Calculated properties

r2SCAN+rVV10 predicts that YBr3 [R-3] (at 300 K) has a lattice thermal conductivity within one 100 nm grain (a) of 0.95 W/(m K), a lattice thermal conductivity within one 100 nm grain (b) of 0.95 W/(m K) and a lattice thermal conductivity within one 100 nm grain (c) of 0.36 W/(m K).
HSE06 + spin-orbit coupling gives holes in Ga₂Ge₂O₇ [C2/m, No. 12] a highest power factor over relaxation time (300 K) of 24 ×10¹⁰ W/(m K² s), a highest power factor over relaxation time (600 K) of 37 ×10¹⁰ W/(m K² s) and a highest power factor over relaxation time (900 K) of 36 ×10¹⁰ W/(m K² s).
r²SCAN predicts that stannite-type CuZn₂GaSe₄ has a vibrational free energy (50 K) of 28 meV/atom, a vibrational free energy (100 K) of 23 meV/atom, a vibrational free energy (200 K) of 2 meV/atom, a vibrational free energy (298 K) of -30 meV/atom, a vibrational free energy (600 K) of -172 meV/atom and a vibrational free energy (1000 K) of -420 meV/atom.
HSE06 + spin-orbit coupling predicts that Sb2SeS2 [R-3m] has a undoped Seebeck coefficient (a, 600 K) of -342 μV/K, a undoped Seebeck coefficient (a, 900 K) of -210 μV/K, a undoped Seebeck coefficient (c, 600 K) of 784 μV/K and a undoped Seebeck coefficient (c, 900 K) of 619 μV/K.